Zr4CN3 (#166)
functional: PW91
DOS within ~0.2 eV of EF: 0.292 states/eV per atom

In3P2As (#119), (100) plane strained biaxially by +1.6%, remaining dimensions unchanged
functional: PET-OMat-S (machine-learned potential)
total energy per atom referenced to zero strain: 5.550 meV/atom
average in-plane stress (σxx + σyy)/2 (tensile > 0): 1.951 GPa

In3P2Sb (#156)
functional: revTPSS
remark: doubtful: it includes the strain energy of another functional's geometry
ΔEf: -0.07 eV per atom

Mg2CdIn2SiO8 (#8), +0.8% (001) biaxial strain
functional: GGA-PBE
remark: doubtful
mh* (harmonic average over directions): 2.466 m_e